Computed values

B2GP-PLYP-D3(BJ)//ωB97X-D3(BJ) predicts that the gas-phase ion-pair formation e⁻ + WCl5(NCMe) → WCl4(NCMe)⁺ + Cl⁻ + e⁻ (NCMe: acetonitrile) (remark: not checked against measurements) has a thermochemical threshold at 0 K of 6.42 eV.
transition-state theory with Eckart tunneling on PBE0-D3(BJ)//ωB97X-D3(BJ) gives the gas-phase silylation Ru(EtCp)(dmpd) + SiH4 → Ru(EtCp)(SiH3) + Hdmpd (Hdmpd: 2,4-dimethyl-1,3-pentadiene, dmpd: 2,4-dimethylpentadienyl) (remark: not checked against measurements; in ωB97M-V at 300 °C it's limited by the products' separation, so only an upper bound) a log10 of the bimolecular rate constant in cm³/(molecule·s) at 100 °C (high-pressure limit) of -34.4, a log10 of the bimolecular rate constant in cm³/(molecule·s) at 200 °C (high-pressure limit) of -28.2, a log10 of the bimolecular rate constant in cm³/(molecule·s) at 300 °C (high-pressure limit) of -24.1 and a log10 of the bimolecular rate constant in cm³/(molecule·s) at 400 °C (high-pressure limit) of -21.3.
PBEsol + SOC + Boltzmann transport gives fcc Ir(111) capped with a thin melt-quenched Al2O3 layer (layer with 49 atoms nm⁻², mean of 2 structures, cell cross-section 102 Å²) (remark: the same calculation in r2SCAN missed its lab check; a learned potential made the layer) a diffuse scattering fraction 1 - p (0 for specular scattering) of 0.790 and a one surface's contribution to (ρ − ρ0)d in a thick film of 4.92 μΩ cm nm.
DFT-r2SCAN predicts that an O atom (bonded to 3 In and 1 Zn; 3.36 Å from the defect) at an O vacancy (charge 0; the missing O was bonded to 2 In and 2 Zn; nearest metals In at 1.8 Å, In at 2.2 Å, Zn at 2.4 Å, Zn at 3.0 Å and Zn at 3.4 Å) in amorphous indium gallium zinc oxide with an atomic ratio of In:Ga:Zn = 1:1:4 (remark: such values missed their lab check; a learned potential made the glass; it may ionize in a larger cell) has a ¹⁷O quadrupole coupling constant (C_Q) of -2.55 MHz and an asymmetry parameter η of the electric field gradient tensor of 0.58.
r²SCAN+rVV10 gives AlN (wurtzite), In content 41.7% of cation sites (no applied stress, one SQS realization with cell contents Al28In20N48) (remark: not checked against measurements) a cell length a of 3.277 angstrom and a unit-cell dimension along the c axis of 5.288 angstrom.
LAK on r²SCAN geometries predicts that a Zn atom (bonded to 4 O; to 5 O without the defect; 2.41 Å from the defect) at an O vacancy holding one H (charge +1; as H on metal; the missing O was bonded to 1 In, 1 Ga and 2 Zn; nearest metals Ga at 2.0 Å, Zn at 2.2 Å, Zn at 2.4 Å, In at 3.0 Å and Ga at 3.1 Å) in amorphous InGaZnO4 (remark: such values missed their lab check; a learned potential made the glass) has a ⁶⁷Zn quadrupole coupling constant (C_Q) of 28.5 MHz.
transition-state theory with Eckart tunneling on ωB97M-V//ωB97X-D3(BJ) gives the gas-phase abstraction Ir(EtCp)(cod) + OH → Ir(cyclo[C(CH2CH2)CHCHCHCH])(cod) + H2O (cod: 1,5-cyclooctadiene) (remark: not checked against measurements; overstated, as the saddle lies below the reactants) a log10 per-collision reaction probability (HPL, 100 °C) of -2.9, a log10 per-collision reaction probability (HPL, 200 °C) of -3.2, a log10 per-collision reaction probability (HPL, 300 °C) of -3.4 and a log10 per-collision reaction probability (HPL, 400 °C) of -3.5.
r²SCAN+rVV10 on rev-vdW-DF2 geometries gives an ordered monolayer of the thiol C12H26S (R-SH → RS* + ½ H2, R = dodecyl) on bare (110)-oriented molybdenum surface (molecules packed at 4.09 per nm², 2 to a cell) (remark: this kind of calculation missed its lab check; such changes were mostly too negative) a ΔWF upon coating of -2.00 eV.